Calculated properties

## RuB(11-21) [P-6m2, No. 187]
r2SCAN+rVV10 results
work function φ: 4.56 eV